{"formula": "gaseous SiMe3(SH)", "case": "name: trimethyl(sulfanyl)silane", "xc": "binary-encounter-Bethe (BEB) theory on G0W0 levels//ωB97X-D3(BJ)", "remark": "not checked against measurements", "total EI cross section (70 eV) [Å²]": 17.4, "total EI cross section (100 eV) [Å²]": 16.5, "total EI cross section (200 eV) [Å²]": 12.5, "total EI cross section (500 eV) [Å²]": 7.12, "total EI cross section (1000 eV) [Å²]": 4.25}
{"formula": "gaseous Co(SiH3)(CO)4", "case": "name: tetracarbonyl(silyl)cobalt", "xc": "binary-encounter-Bethe (BEB) theory on G0W0 levels//ωB97X-D3(BJ)", "remark": "not checked against measurements", "total EI cross section (70 eV) [Å²]": 18.7, "total EI cross section (100 eV) [Å²]": 19.2, "total EI cross section (200 eV) [Å²]": 16.7, "total EI cross section (500 eV) [Å²]": 10.6, "total EI cross section (1000 eV) [Å²]": 6.69}
{"formula": "gaseous VBr4", "case": "name: vanadium tetrabromide", "xc": "binary-encounter-Bethe (BEB) theory on G0W0 levels//ωB97X-D3(BJ)", "remark": "not checked against measurements", "total EI cross section (70 eV) [Å²]": 20.1, "total EI cross section (100 eV) [Å²]": 19.0, "total EI cross section (200 eV) [Å²]": 14.5, "total EI cross section (500 eV) [Å²]": 8.27, "total EI cross section (1000 eV) [Å²]": 4.96}
{"formula": "gaseous Rh(NH2)(OAc)2", "case": "name: bis(acetato)(amido)rhodium", "xc": "binary-encounter-Bethe (BEB) theory on G0W0 levels//ωB97X-D3(BJ)", "remark": "not checked against measurements", "total EI cross section (70 eV) [Å²]": 25.1, "total EI cross section (100 eV) [Å²]": 25.1, "total EI cross section (200 eV) [Å²]": 20.9, "total EI cross section (500 eV) [Å²]": 12.8, "total EI cross section (1000 eV) [Å²]": 7.90}
{"formula": "gaseous Ti(MeCp)F3", "case": "name: trifluoro(methylcyclopentadienyl)titanium", "xc": "binary-encounter-Bethe (BEB) theory on G0W0 levels//ωB97X-D3(BJ)", "remark": "not checked against measurements", "total EI cross section (70 eV) [Å²]": 19.9, "total EI cross section (100 eV) [Å²]": 20.2, "total EI cross section (200 eV) [Å²]": 17.0, "total EI cross section (500 eV) [Å²]": 10.5, "total EI cross section (1000 eV) [Å²]": 6.51}
{"formula": "gaseous BH2", "case": "name: boron dihydride", "xc": "binary-encounter-Bethe (BEB) theory on G0W0 levels//ωB97X-D3(BJ)", "remark": "not checked against measurements", "total EI cross section (70 eV) [Å²]": 3.09, "total EI cross section (100 eV) [Å²]": 2.88, "total EI cross section (200 eV) [Å²]": 2.15, "total EI cross section (500 eV) [Å²]": 1.21, "total EI cross section (1000 eV) [Å²]": 0.721}
{"formula": "gaseous AgBr", "case": "name: silver monobromide", "xc": "binary-encounter-Bethe (BEB) theory on G0W0 levels//ωB97X-D3(BJ)", "remark": "not checked against measurements", "total EI cross section (70 eV) [Å²]": 10.5, "total EI cross section (100 eV) [Å²]": 10.1, "total EI cross section (200 eV) [Å²]": 8.03, "total EI cross section (500 eV) [Å²]": 4.79, "total EI cross section (1000 eV) [Å²]": 2.93}
{"formula": "gaseous HfCp2(OMe)2", "case": "name: bis(cyclopentadienyl)dimethoxohafnium", "xc": "binary-encounter-Bethe (BEB) theory on G0W0 levels//ωB97X-D3(BJ)", "remark": "not checked against measurements", "total EI cross section (70 eV) [Å²]": 38.9, "total EI cross section (100 eV) [Å²]": 37.9, "total EI cross section (200 eV) [Å²]": 30.2, "total EI cross section (500 eV) [Å²]": 17.7, "total EI cross section (1000 eV) [Å²]": 10.8}
{"formula": "gaseous MoOF2", "case": "name: difluorooxomolybdenum", "xc": "binary-encounter-Bethe (BEB) theory on G0W0 levels//ωB97X-D3(BJ)", "remark": "not checked against measurements", "total EI cross section (70 eV) [Å²]": 7.98, "total EI cross section (100 eV) [Å²]": 8.35, "total EI cross section (200 eV) [Å²]": 7.42, "total EI cross section (500 eV) [Å²]": 4.78, "total EI cross section (1000 eV) [Å²]": 3.01}
{"formula": "gaseous CoBr(CO)3", "case": "name: bromotricarbonylcobalt", "xc": "binary-encounter-Bethe (BEB) theory on G0W0 levels//ωB97X-D3(BJ)", "remark": "not checked against measurements; a ground state's spin is unsure", "total EI cross section (70 eV) [Å²]": 15.9, "total EI cross section (100 eV) [Å²]": 16.2, "total EI cross section (200 eV) [Å²]": 14.0, "total EI cross section (500 eV) [Å²]": 8.94, "total EI cross section (1000 eV) [Å²]": 5.62}
{"formula": "gaseous Cr(CO)5(PF3)", "case": "name: pentacarbonyl(trifluorophosphine)chromium", "xc": "binary-encounter-Bethe (BEB) theory on G0W0 levels//ωB97X-D3(BJ)", "remark": "not checked against measurements", "total EI cross section (70 eV) [Å²]": 23.5, "total EI cross section (100 eV) [Å²]": 24.5, "total EI cross section (200 eV) [Å²]": 21.5, "total EI cross section (500 eV) [Å²]": 13.7, "total EI cross section (1000 eV) [Å²]": 8.63}
{"formula": "gaseous GeBrI", "case": "name: bromoiodogermylene", "xc": "binary-encounter-Bethe (BEB) theory on G0W0 levels//ωB97X-D3(BJ)", "remark": "not checked against measurements", "total EI cross section (70 eV) [Å²]": 13.7, "total EI cross section (100 eV) [Å²]": 12.4, "total EI cross section (200 eV) [Å²]": 8.91, "total EI cross section (500 eV) [Å²]": 4.84, "total EI cross section (1000 eV) [Å²]": 2.84}
{"formula": "gaseous SiMe3(NHSiMe3)", "case": "name: hexamethyldisilazane (HMDS)", "xc": "binary-encounter-Bethe (BEB) theory on G0W0 levels//ωB97X-D3(BJ)", "remark": "not checked against measurements", "total EI cross section (70 eV) [Å²]": 28.8, "total EI cross section (100 eV) [Å²]": 27.6, "total EI cross section (200 eV) [Å²]": 21.4, "total EI cross section (500 eV) [Å²]": 12.3, "total EI cross section (1000 eV) [Å²]": 7.36}